First-principles data

Q: What does r2SCAN+rVV10 with HSE06 band edges give for F-43m SiGe(110) on R-3m Ba2NF(10-14)?
A: The valence band offset ΔE_v (positive if lower in the substrate) is 0.525 eV and the conduction band offset ΔE_c (positive if lower in the substrate) is -0.305 eV.

Task: estimate the r2SCAN+rVV10 with HSE06 band edges result for a tetragonal BaWO4(001)/orthorhombic AlInN2(100) [wurtzite (11-20)] junction.
Answer: valence band offset ΔE_v (positive if lower in the substrate) -2.26 eV and conduction band offset ΔE_c (positive if lower in the substrate) 1.44 eV

Q: What does r2SCAN+rVV10 with HSE06 band edges give for P42/mnm GeO2(101) on I41/a SrWO4(101)?
A: The valence band offset ΔE_v (positive if lower in the substrate) is -0.320 eV and the conduction band offset ΔE_c (positive if lower in the substrate) is -2.52 eV.

Task: estimate the r2SCAN+rVV10 with HSE06 band edges result for a trigonal Er2O2Se(0001)/fluorite CaF2(111) junction (remark: 4f levels left out).
Answer: valence band offset ΔE_v (positive if lower in the substrate) 5.03 eV and conduction band offset ΔE_c (positive if lower in the substrate) -1.49 eV

Task: estimate the r2SCAN+rVV10 with HSE06 band edges result for a cubic KMgF3(110)/cubic SiGe(110) junction, lattice match 2.
Answer: valence band offset ΔE_v (positive if lower in the substrate) -7.11 eV and conduction band offset ΔE_c (positive if lower in the substrate) 1.68 eV

Task: estimate the r2SCAN+rVV10 with HSE06 band edges result for a zinc-blende ZnTe(110)/tetragonal CuAlS2(110) junction.
Answer: valence band offset ΔE_v (positive if lower in the substrate) 0.476 eV and conduction band offset ΔE_c (positive if lower in the substrate) -0.625 eV

Q: What does r2SCAN+rVV10 with HSE06 band edges give for an orthorhombic perovskite NaMgF3(010)/TiO2(101) (I41/amd) junction, lattice match 3?
A: The valence band offset ΔE_v (positive if lower in the substrate) is -2.23 eV and the conduction band offset ΔE_c (positive if lower in the substrate) is 3.79 eV.

Q: What does r2SCAN+rVV10 with HSE06 band edges give for F-43m ZnS(110) on P21 Te2O5(001)?
A: The valence band offset ΔE_v (positive if lower in the substrate) is 2.02 eV and the conduction band offset ΔE_c (positive if lower in the substrate) is 2.09 eV.

Q: What does r2SCAN+rVV10 with HSE06 band edges give for Pm-3m BaSnO3(100) on I4/mmm Sr4As2O(001)?
A: The valence band offset ΔE_v (positive if lower in the substrate) is -3.02 eV and the conduction band offset ΔE_c (positive if lower in the substrate) is -2.18 eV.

Task: estimate the r2SCAN+rVV10 with HSE06 band edges result for a cubic BaS(100)/cubic InSb(110) junction, lattice match 2.
Answer: valence band offset ΔE_v (positive if lower in the substrate) -1.81 eV and conduction band offset ΔE_c (positive if lower in the substrate) 1.17 eV

Q: What does r2SCAN+rVV10 with HSE06 band edges give for a cubic CaS(100)/tetragonal BaWO4(001) junction?
A: The valence band offset ΔE_v (positive if lower in the substrate) is 2.74 eV and the conduction band offset ΔE_c (positive if lower in the substrate) is -0.0826 eV.

Task: estimate the r2SCAN+rVV10 with HSE06 band edges result for Fm-3m LiBr(100) on P-3m1 AgScSe2(10-12).
Answer: valence band offset ΔE_v (positive if lower in the substrate) -1.99 eV and conduction band offset ΔE_c (positive if lower in the substrate) 2.80 eV

Task: estimate the r2SCAN+rVV10 with HSE06 band edges result for a wurtz-stannite Cu2ZnSiS4(010)/tetragonal InGaSb2(100) [zincblende (110)] junction.
Answer: valence band offset ΔE_v (positive if lower in the substrate) -1.23 eV and conduction band offset ΔE_c (positive if lower in the substrate) 1.36 eV

Q: What does r2SCAN+rVV10 with HSE06 band edges give for a cubic BaSnO3(110)/δ-UO3(110) junction, lattice match 2?
A: The valence band offset ΔE_v (positive if lower in the substrate) is -0.466 eV and the conduction band offset ΔE_c (positive if lower in the substrate) is -0.220 eV.

Task: estimate the r2SCAN+rVV10 with HSE06 band edges result for Fm-3m CaO(100) on Fm-3m NaH(100).
Answer: valence band offset ΔE_v (positive if lower in the substrate) -0.422 eV and conduction band offset ΔE_c (positive if lower in the substrate) -0.00604 eV

Task: estimate the r2SCAN+rVV10 with HSE06 band edges result for a cubic NaBr(100)/cubic InAs(110) junction.
Answer: valence band offset ΔE_v (positive if lower in the substrate) -2.45 eV and conduction band offset ΔE_c (positive if lower in the substrate) 2.60 eV